At the DFT (PBEsol) level, a neutral Al vacancy (site 4 of 4) in Al4AsSb3 (P3m1) (72-atom cell, from the pure elements) (remark: doubtful) shows a defect formation energy of 1.9 eV.